DFT results

rhombohedral FNdO, (0001) face, 19.5 Å film by DFT-PBEsol -> total magnetic moment per atom 1.00 μ_B/atom
Li3Tl2Br5 (C2/m), neutral Br vacancy (site 3 of 3), 30-atom cell by MGGAC -> total spin magnetic moment of the cell 1 μB, maximum spin magnetic moment on a single atom 0.115 μB
tetragonal HfN2OZr (I4mm), (100) face, 6.0 Å film by DFT-HSE06 -> computed Eg (direct) 3.653 eV
orthorhombic magnesium lanthanum oxide MgLa2O4 (Cmce), (110) face, 5.0 Å film by DFT-r2SCAN -> CBM depth below vacuum 1.10 eV